First-principles data

wurtzite CoO(0001) with 5.7 bridging OH per nm² (a model of cobalt's native oxide), reaction C3H9Si* + H2O → C3H10OSi + H* at a full inhibitor layer of (dimethylamino)trimethylsilane (bound by SiMe3(NMe2) + H* → SiC3H9* + C2H7N; 2.8 per nm²), 1.40 nm² cell; rev-vdW-DF2//r2SCAN+rVV10 (remark: r2SCAN+rVV10 missed its lab check on layers' densities and losses; this method nearly closes the oxide's gap); reaction energy to the adsorbed products, relative to the separated reactants: -0.14 eV; reaction energy including product desorption, relative to the separated reactants: 0.57 eV; byproduct desorption energy, E_des: 0.71 eV
β-Si3N4(0001) (surface groups per nm²: 6.0 Si-H, 6.0 NH), reaction N-H* + Ru(tmm)(CO)3 → N-Ru(CO)3(tmm·H)* (Ru(tmm)(CO)3 = tricarbonyl(trimethylenemethane)ruthenium), cell footprint 1.50 nm²; ωB97M-V//r2SCAN+rVV10 (remark: not checked against measurements); reaction energy with the products still adsorbed and the surface annealed, referenced to the separated reactants: 0.15 eV
clean ruthenium (0001) surface, reaction HfCl4 → HfCl3* + Cl* at a full inhibitor layer of 1-hexene (bound by BuCHCH2 → C6H11* + ½ H2; 4.4 per nm²), less one molecule per cell,, cell footprint 1.57 nm²; optB88-vdW//r2SCAN+rVV10 (remark: not checked against measurements; the inhibitors move aside, over an unknown barrier); reaction energy to the adsorbed products, relative to the separated reactants: -0.96 eV
α-cristobalite SiO2(101) with 4.9 NH2 per nm², reaction N-H* + Hf(MeCp)2Me(OMe) → N-Hf(MeCp)2Me* + MeOH (Hf(MeCp)2Me(OMe) = methoxo(methyl)bis(methylcyclopentadienyl)hafnium), 1.63 nm² cell; r2SCAN+rVV10 (remark: not checked against measurements; the gaseous product is hardly bound there; the slab has a lower form; the surface is metastable, as it has a lower form); reaction energy to the adsorbed products, relative to the separated reactants: 0.25 eV
bare TiN(100), reaction Hf(MeCp)2Me2 → C14H19Hf* + H* (by C-H scission, on the surface's metal atoms; Hf(MeCp)2Me2 = dimethylbis(methylcyclopentadienyl)hafnium), 1.78 nm² cell; optB88-vdW//r2SCAN+rVV10 (remark: not checked against measurements; other bonds change too); reaction energy with the products still adsorbed and the surface annealed, referenced to the separated reactants: -0.86 eV
Si(100)-(2×1), with one H on each dimer atom, reaction Ru(acac)2(CO)2 → RuC12H14O6* (in which the surface's Si-Si bond parts; Ru(acac)2(CO)2 = bis(acetylacetonato)dicarbonylruthenium), 2.36 nm² cell; optB88-vdW//r2SCAN+rVV10 (remark: not checked against measurements); reaction energy to the adsorbed products, relative to the separated reactants: -0.45 eV
clean tungsten (110) surface, reaction Ru(acac)3 → Ru(acac)2* + acac* (Ru(acac)3 = tris(acetylacetonato)ruthenium), cell footprint 1.48 nm²; optB88-vdW//r2SCAN+rVV10 (remark: not checked against measurements; a structure isn't fully relaxed); reaction energy to the adsorbed products, relative to the separated reactants: -6.41 eV
clean molybdenum (110) surface, reaction C3H9Si* → CH3* + C2H6Si* at a full inhibitor layer of (diethylamino)trimethylsilane (bound by SiMe3(NEt2) → C4H10N* + SiC3H9*; 1.3 per nm²), cell footprint 1.54 nm²; optB88-vdW//r2SCAN+rVV10 (remark: r2SCAN+rVV10 missed its lab check on layers' densities and losses; the products may lie far above their lowest places); energy change of reaction, with the products still adsorbed: 0.07 eV
bare Cu(111), reaction HfCp(NMe2)3 → Hf(C5H5)(NMe2)2* + NMe2* (HfCp(NMe2)3 = (cyclopentadienyl)tris(dimethylamido)hafnium) at a full inhibitor layer of (dimethylamino)dimethyl(octyl)silane (bound by SiMe2(nOct)(NMe2) → SiC12H28N* + ½ H2; 1.3 per nm²), 1.48 nm² cell; r2SCAN+rVV10 (remark: not checked against measurements); reaction energy to the adsorbed products, relative to the separated reactants: 1.60 eV
bare c-TaN(100) (distorted), reaction MoO2Br2 → MoO2Br* + Br*, cell footprint 1.54 nm²; r2SCAN+rVV10 (remark: not checked against measurements; a structure isn't fully relaxed; other bonds change too; the ideal slab's distortion is peculiar to this cell); reaction energy with the products still adsorbed and the surface annealed, referenced to the separated reactants: -6.36 eV
OH-terminated amorphous HfO2 (6.7 OH nm⁻²), reaction Si3H8 → SiH2(SiH3)* + SiH3*, cell footprint 1.19 nm²; HSE06-D3(BJ)//r2SCAN+rVV10 (remark: not checked against measurements; one patch of a glass that a learned potential made; other bonds change too); reaction energy to the adsorbed products, relative to the separated reactants: -0.80 eV
hydroxylated (0001) surface of wurtzite ZnO with 5.6 bridging OH groups per nm², reaction [C4H9S]* + HfCl4 → Cl* + [C4H9S]HfCl3 at a full inhibitor layer of butanethiol (bound by BuSH + OH* → C4H9S* + H2O; 5.5 per nm²), less one molecule per cell,, cell footprint 1.44 nm²; rev-vdW-DF2//r2SCAN+rVV10 (remark: not checked against measurements; other bonds change too; the polar slab has an unscreened field); reaction energy including product desorption, relative to the separated reactants: 1.38 eV
bare NiSi(010), in the setting Pnma, whose b is the shortest axis, reaction Ru(EtCp)2 → Ru(EtCp)* + EtCp* (Ru(EtCp)2 = bis(ethylcyclopentadienyl)ruthenium) at a full inhibitor layer of aniline (bound by aniline → C6H6N* + H*; 2.7 per nm²), less one molecule per cell,, 1.13 nm² cell; r2SCAN+rVV10 (remark: not checked against measurements; the slab has a lower form); reaction energy to the adsorbed products, relative to the separated reactants: -1.73 eV
amorphous WO3, OH coverage 4.1 nm⁻² (native WOx model), reaction MoCl5 → MoCl4* + Cl* at a full inhibitor layer of acetic acid (bound by AcOH + OH* → C2H3O2* + H2O; 3.4 per nm²), less one molecule per cell,, cell footprint 1.46 nm²; optB88-vdW//r2SCAN+rVV10 (remark: not checked against measurements; one patch of a glass that a learned potential made); reaction energy to the adsorbed products, relative to the separated reactants: -1.37 eV
hydroxylated monoclinic ZrO2(-111) facet bearing 4.5 bridging OH groups per square nanometer, reaction Ru(acac)2(CO)2 → Ru(acac)(CO)2* + acac* (Ru(acac)2(CO)2 = bis(acetylacetonato)dicarbonylruthenium), cell footprint 1.33 nm²; HSE06-D3(BJ)//r2SCAN+rVV10 (remark: not checked against measurements); reaction energy with the products still adsorbed and the surface annealed, referenced to the separated reactants: -2.48 eV
clean cobalt (0001) surface, reaction RuCpEt(CO)2 → Ru(C5H5)(CO)2* + Et* (RuCpEt(CO)2 = dicarbonyl(cyclopentadienyl)(ethyl)ruthenium), cell footprint 0.84 nm²; optB88-vdW//r2SCAN+rVV10 (remark: not checked against measurements; a structure isn't fully relaxed); reaction energy with the products still adsorbed and the surface annealed, referenced to the separated reactants: -2.67 eV
Si0.5Ge0.5(100)-(2×1):H (1 H per dimer atom), reaction Si-H* + SiCl4 → Si-Cl* + SiHCl3, cell footprint 1.22 nm²; optB88-vdW//r2SCAN+rVV10 (remark: not checked against measurements; one random arrangement of the alloy); reaction energy to the adsorbed products, relative to the separated reactants: -0.58 eV; reaction energy including product desorption, relative to the separated reactants: -0.16 eV; byproduct desorption energy, E_des: 0.42 eV
bare tetragonal W2N(001), of the β-Mo2N type, reaction MoO2Cl2 → MoO2Cl* + Cl* at a full inhibitor layer of (dimethylamino)trimethylsilane (bound by SiMe3(NMe2) → SiC5H14N* + ½ H2; 2.0 per nm²), 1.46 nm² cell; rev-vdW-DF2//r2SCAN+rVV10 (remark: not checked against measurements; its electronic state is in doubt; the slab has a lower form); reaction energy to the adsorbed products, relative to the separated reactants: -5.22 eV
disordered RuO2 on Ru(0001) with an OH density of 3.8 nm⁻² (ruthenium native-oxide model), reaction Ru(EtCp)2 → C14H17Ru* + H* (by C-H scission; Ru(EtCp)2 = bis(ethylcyclopentadienyl)ruthenium), cell footprint 1.57 nm²; rev-vdW-DF2//r2SCAN+rVV10 (remark: not checked against measurements; its electronic state is in doubt; one patch of a glass that a learned potential made); reaction energy to the adsorbed products, relative to the separated reactants: -1.57 eV
a-Si2N2O (NH2: 1.7 nm⁻², OH: 3.4 nm⁻², NH: 3.4 nm⁻²), reaction N-H* + Ru(PhEt)(Et-chd) → N-Ru(Et-chd)(PhEt·H)* (Ru(PhEt)(Et-chd) = (1-ethyl-1,4-cyclohexadiene)(ethylbenzene)ruthenium), cell footprint 1.18 nm²; optB88-vdW//r2SCAN+rVV10 (remark: not checked against measurements; its edge-sharing tetrahedra may be unusually reactive; one patch of a glass that a learned potential made; the slab has a lower form); reaction energy to the adsorbed products, relative to the separated reactants: 0.05 eV